Simulation summary

r²SCAN run on cubic Zr-Ga compound ZrGa₃ (space group Pm3̄m, cubic), substrate: Fe(001) finished: ε_misfit on Fe(001) (best simple lattice match) = 0.9 %, epitaxial strain on iron (001) at the optimal symmetry-conserving lattice match = 0.9 %, misfit strain ε on Fe(001) (optimal simple match with symmetry preserved) = 0.9 %, minimum matching area on Fe(001) within 2% lattice mismatch = 16 Å²